Computed values

Task: estimate the r2SCAN result for K₂TiBrCl₅ [#107].
Answer: energy of formation -2.02 eV per atom

Task: estimate the PBEsol result for the (100) Ir₃Zn surface [#139] (slab thickness = 7.6 Å).
Answer: work function 5.33 eV

Task: estimate the GW (G0W0@HSE06) result for Sn₂GeSiO₈ [#10].
Answer: theoretical band gap 4.37 eV

Q: What does PET-OMat-S+D3(BJ) (machine-learned potential) give for a two-dimensional (2D) nanosheet of TiSn₄S₉Se [#8] (2-layer-thick film)?
A: The cleavage energy is 0.35 J/m².

Task: estimate the TASK result for a phosphorus-for-sulfur substitution (P_S) (next to 1 Hf and 2 Sn) in a sheet of HfSnS₄ (x_P = 12.5%).
Answer: net spin moment of the cell 1 μB and largest spin moment on one atom 0.385 μB

Q: What does r2SCAN give for the (110) ScFeIrRh surface [#216] (slab thickness = 8.7 Å)?
A: The surface energy is 1.83 J/m².

Q: What does HSE06 give for the (100) HgZnTe₂ surface [#31] (slab thickness = 6.6 Å)?
A: The electron affinity is 3.63 eV.

Q: What does PET-OMAD-S (machine-learned potential) give for a neutral sulfur monovacancy (V_S) in In₂Ga₂S₃Se₃ [#146] (vs. pure elements, 40 atoms/cell)?
A: The defect formation energy is 1.69 eV.

Task: estimate the r2SCAN result for the (112̄0) La₆Co₂Pd surface [#162] (slab thickness = 10.4 Å).
Answer: surface energy 0.79 J/m²

Q: What does PBEsol give for the (11-20) surface of AgInSeTe [R3m] (6.7 Å film)?
A: The electron affinity is 4.69 eV.

Q: What does PBEsol give for the (101̄1) UBi₂O₆ surface [#164] (slab thickness = 9.5 Å)?
A: The theoretical band gap is 1.52 eV.

Task: estimate the HSE06 result for a fluorine-for-sulfur substitution (F_S) (next to 2 Hf) in Sr₂HfS₄ [#55] (substitution level 1/16) (remark: doubtful).
Answer: net spin moment of the cell 0.500 μB and largest spin moment on one atom 0.106 μB

Q: What does HSE06 give for the (001) scheelite-type LiScF₄ surface (slab thickness = 10.0 Å)?
A: The theoretical band gap is 8.50 eV.

Q: What does PBEsol give for TiNbW₄N₆ [#25]?
A: The density of states within about 0.4 eV of the Fermi level is 0.416 states/eV per atom.

Task: estimate the HISS result for the (110) Nb₃Cr surface [#225] (slab thickness = 6.7 Å).
Answer: theoretical band gap 0.00 eV

Task: estimate the HSE06 result for a neutral calcium monovacancy (V_Ca) (next to 2 Ag, 6 Ca and 6 Pd) in Ca₆Pd₅Ag [#65] (vs. pure elements, 36 atoms/cell) (remark: doubtful: it includes the strain energy of another functional's geometry).
Answer: defect formation energy 1.27 eV